DFT results

| formula | method | remark | Young–Dupré contact angle [deg] |
|---|---|---|---|
| Pt(111) in contact with LaGaO3(120) | r2SCAN+rVV10 | this method failed a lab check: a work of adhesion's change between two substrates | 109 |